Q: What does r2SCAN+rVV10//rev-vdW-DF2 give for MoO2Br2 on tetragonal MoSi2(112), Si-terminated, precovered with CH3 (6.5 nm⁻²) (supercell area of 1.24 nm²) (remark: the layer has a lower arrangement that the search missed; may include a further rebuilding of the surface; a rough estimate, and no saddle; the path's top lies elsewhere)?
A: The energy to press the molecule through the layer, relative to the gas is -0.08 eV.

Q: What does r2SCAN+rVV10//rev-vdW-DF2 give for H2 on the Al/Rh-terminated (110) surface of RhAl at an initial I coverage of 4.9 atoms nm⁻² (supercell area of 1.01 nm²) (remark: a rough estimate, and no saddle)?
A: The energy to press the molecule through the layer, relative to the gas is 0.24 eV.

Task: estimate the rev-vdW-DF2 result for AlCl3 on the Al/Sc-terminated (111) surface of Al3Sc at an initial Br coverage of 7.7 atoms nm⁻² (supercell area of 1.16 nm²) (remark: a rough estimate, and no saddle).
Answer: energy to press the molecule through the layer, relative to the gas 0.67 eV